| crystal | space group | functional | result |
|---|---|---|---|
| Li2Cd2PSb | No. 160 | DFT (PBEsol) | c44 28.51 GPa; ν (Hill average) 0.259; polycrystalline longitudinal sound velocity 4.151 km s⁻¹; speed of sound (shear waves, polycrystal) 2.369 km s⁻¹; Debye temperature from elastic constants 282.8 K |
| In4GaN5 | No. 119 | DFT (r2SCAN) | c44 91.13 GPa; ν (Hill average) 0.314; empirically estimated Vickers hardness 9.479 GPa; polycrystalline longitudinal sound velocity 5.858 km s⁻¹; speed of sound (shear waves, polycrystal) 3.049 km s⁻¹; Debye temperature from elastic constants 414.4 K |